crystal & symmetry & system & method & remark & result \\
\hline
polar orthorhombic (Pca21) Hf₀.₅Zr₀.₅O₂ & - & film orientation (001), biaxial strain -2%, one Hf₁₆Zr₁₆O₆₄ SQS, switching path: uniform, via Pbcm, oxygen through the cation planes & r2SCAN+rVV10 & - & mean travel of the anions relative to the cations 0.677 Å; effective charge of an anion over its travel -1.97 e \\
gaseous WO2I2⁺ & - & doublet, cation of: diiododioxotungsten & ωB97X-D3(BJ) & - & W-O distance (center to ligand) 1.678 Å; W-I distance (center to ligand) 2.606 Å; I-W-I angle 84 degrees; I-W-O angle 116 degrees; O-W-O angle 109 degrees \\
CH2C(C)CH adsorbed on Si-terminated tetragonal MoSi2(112) & - & - & optB88-vdW//rev-vdW-DF2 & the same calculation in rev-vdW-DF2 missed its lab check; the surface itself rearranges & formation energy (against CH4(g) and H2(g)) 4.13 eV \\
first transition state in the aqueous cleavage of the Si-O bond of Si(CH3)2(OH)-OSiH3 (a cluster model of a low-k organosilicate) by F⁻ & - & 3 further explicit waters, etchant at 1 mol/L, associative path; at this point: Si-F forms & ωB97M-V/SMD//B3LYP-D4 & - & Si-O Wiberg bond order (bond to the leaving group) 0.60; intrinsic atomic orbital charge on the central Si 1.69 e; intrinsic atomic orbital charge on the leaving O -1.04 e; Si-F Wiberg bond order (forming bond) 0.22 \\
(0001) surface of wurtzite CoO bearing 5.7 bridging OH groups per square nanometre, representing cobalt native oxide & - & reaction [C6H6N]* + HfCl4 → Cl* + [C6H6N]HfCl3* at a full inhibitor layer of aniline (bound by aniline + OH* → C6H6N* + H2O; 3.6 per nm²), less one molecule per cell,, at a gas pressure of 10 Pa, in a 1.40 nm² simulation cell & transition-state theory on optB88-vdW//r2SCAN+rVV10 & not checked against measurements; no saddle was found; the product can fall back, so it assumes a further step that takes 1 s; the products lie above the transition state; this method nearly closes the oxide's gap; with estimated vibrations & log10 of the net rate per site in s⁻¹, ignoring competing reactions (150 °C) -6.6; log10 of the net rate per site in s⁻¹, ignoring competing reactions (250 °C) -5.1; log10 of the net rate per site in s⁻¹, ignoring competing reactions (350 °C) -4.1 \\
4H-SiC & P6₃mc & Nᵢ–F_{C}, 4H polytype, charge +1, spin 1/2, on the hexagonal site of C, about Cs symmetry, nucleus: Si with 4 C at 1.88 Å, 4.26 Å from the atom with the most spin & PBEsol on HSE06 geometries & a lower, rearranged state exists & net spin on the atom (in its Voronoi cell) 0.019 electrons \\
H interstitial in amorphous In-Zn-O (In:Zn = 2:1) & - & 168-atom cell, configuration 1 & r²SCAN & a learned potential made the glass; not checked against measurements; the RPA puts such levels lower in energy & transition level below conduction band (+1/-1, between each charge's most stable site, counting only the hydride at -1) -1.37 eV; transition level below conduction band (+1/-1, between each charge's most stable site) -0.73 eV \\
NbSi2 & P6222 & W on Nb's site & r2SCAN + defect scattering theory & not checked against measurements & residual resistivity in the dilute limit (averaged over directions) 9.88 μΩ cm per at.%; residual resistivity in the dilute limit (along a) 11.6 μΩ cm per at.%; residual resistivity in the dilute limit (along c) 6.35 μΩ cm per at.% \\